cubic HfO2(110)/monoclinic Ba3As14(010) heterostructure by r²SCAN+rVV10 with HSE06 band edges → valence band offset (film relative to the substrate) -2.87 eV, conduction band offset (film relative to the substrate) 0.80 eV
P42/nmc HfO2(001) on Fm-3m Cu(100) by r²SCAN+rVV10 (remark: this method missed its lab check) → clamped-ion relative permittivity of the film in the thickness direction 4.44
Cmc21 Mg2PN3(100) on P63/mmc MoS2(0001) by r²SCAN+rVV10 → work of separation 0.49 J/m^2, shortest interfacial contact distance 2.74 Å, interface dipole (ID) -0.81 eV
I41/amd YSi2(103) on R-3m SrCN2(01-12) by r²SCAN+rVV10 with HSE06 band edges (remark: this method failed a lab check: a barrier's change between two metals on one substrate) → electron Schottky barrier 2.10 eV, hole Schottky barrier 2.31 eV
Sc3CoC4/O-terminated diamond(100) Schottky contact by r2SCAN → γ_int -4.29 J/m^2
monolayer HfS2 on Ta(111) by r²SCAN+rVV10 with HSE06 band edges (remark: the sheet didn't stay whole; this method failed a lab check: a barrier's change between two contacts, against spectra) → electron Schottky barrier 0.524 eV, hole Schottky barrier 1.529 eV
Hf2Si/Ge(100) Schottky contact by r²SCAN with HSE06 band edges → electron Schottky barrier 0.38 eV, hole Schottky barrier 0.27 eV
TiPt8/Si(110) Schottky contact by r2SCAN → γ_int -1.49 J/m^2
hexagonal PtSb(10-10) on top of orthorhombic GeS(100) by r²SCAN+rVV10 (remark: this method failed a lab check: work of separation) → work of separation 0.42 J/m^2
Ge/In0.3125Al0.6875As0.5625P0.4375 heterojunction, strained to Ge (110) by HSE06 with spin–orbit coupling (remark: this method failed a lab check: barrier for electrons) → conduction band offset (second layer relative to the first layer) 0.073 eV
cubic Bi4Si3O12(110)/cubic AlSb(110) heterostructure by r²SCAN+rVV10 with HSE06 band edges → valence band offset (film relative to the substrate) -2.31 eV
TaSi2/Si(111) Schottky contact, with interfacial Se by r²SCAN with HSE06 band edges (remark: this method failed its lab check) → electron Schottky barrier 0.44 eV, hole Schottky barrier 0.68 eV
cubic ScF3(110) on top of rhombohedral KPrO2(0001) by r²SCAN+rVV10 → work of separation 0.19 J/m^2, shortest interfacial contact distance 2.67 Å, interface dipole (ID) 3.03 eV
In0.1875Al0.25Ga0.5625As/InP heterojunction, strained to InP (001) by HSE06 with spin–orbit coupling → conduction band offset (second layer relative to the first layer) -0.064 eV, valence band offset (first layer relative to the second layer) 0.429 eV, theoretical band gap of the first layer 1.019 eV, theoretical band gap of the second layer 1.384 eV
Cd(0001) on CoSi2(110) (fluorite structure) by r²SCAN+rVV10 → work of separation 1.75 J/m^2, adhesion work (no more than twice the surface energy of the metal) 0.92 J/m^2, contact angle (CA) 0 °, metal–substrate distance 2.30 Å
cubic Th(100) on top of orthorhombic Ca3VN3(100) by r²SCAN+rVV10 → shortest interfacial contact distance 2.29 Å, interface dipole (ID) 1.85 eV